Computed values

## Sc<sub>4</sub>GeSe<sub>3</sub> (Pm-3m, cubic)
r2SCAN results
ratio of the second-greatest to the greatest of the three principal plasma energies: 1
share of sunlight that a flat surface absorbs: 55 %
transmittance of daylight through a film 200 nm thick: 0.00 %
plasmonic quality −ε1/ε2 at 555 nm: 0.00
reflectance at 555 nm: 35 %
contrast of the reflectance between polarisations at 555 nm: 0 points

## La<sub>3</sub>Ir<sub>2</sub>O (C2/c, monoclinic)
r2SCAN results
ratio of the second-greatest to the greatest of the three principal plasma energies: 0.91
share of sunlight that a flat surface absorbs: 53 %
transmittance of daylight through a film 200 nm thick: 0.00 %
plasmonic quality −ε1/ε2 at 555 nm: 0.00
reflectance at 555 nm: 41 %
contrast of the reflectance between polarisations at 555 nm: 4 points